DFT results

At the HSE06 level, an Al_Sc center (4-fold site) in Sc2ZnO4 [R3m] (1-in-8 replacement) shows a theoretical widest gap near the Fermi level of 4.950 eV and a theoretical gap between filled and empty levels of 4.950 eV.
At the PBEsol+D3(BJ) level, the (100) surface of Cd2SeTe [P4/nmm] (8.3 Å film) (remark: doubtful: it includes the strain energy of another functional's geometry) shows a surface energy of 0.48 J/m2.
According to WC, a neutral O_i center in Y2In5Sn [Pbam] (supercell size: 32 atoms) has a density of states within about 0.4 eV of the Fermi level of 0.439 states/eV per atom.
At the r2SCAN level, Ti4Co5Cu [P4/mmm] shows a lattice constant a of 2.984 Å, a lattice constant c of 13.92 Å, a density of 7.364 g/cm³, a mean distance to the nearest neighbour of 2.494 Å and a shortest distance between two atoms of 2.444 Å.
At the PBEsol+DMFT level, a neutral Pt-on-Hf antisite in Hf2V3Pt [R-3m] (24-atom cell) shows a largest lasting moment of a d shell in the paramagnet of 0.387 μB and a largest instantaneous moment of a d shell of 1.958 μB.
According to r2SCAN, a Cd_Zn center in Mn4ZnN3 [P63/mmc] (x_Cd = 25%) has a density of states within about 0.4 eV of the Fermi level of 0.466 states/eV per atom, a spin polarisation near the Fermi level of 15.26 %, a net spin moment of the cell of 58.28 μB and a largest spin moment on one atom of 3.593 μB.
According to r2SCAN, a neutral S_i center in In3GaS4Te2 [Cm] (supercell size: 30 atoms) has a density of states within about 0.4 eV of the Fermi level of 0.017 states/eV per atom.
According to r2SCAN+D4, a neutral V_P center (site 3 of 3) in InAl3P3As [Pmm2] (64-atom supercell, referenced to the pure elements) has a formation energy of 4.89 eV.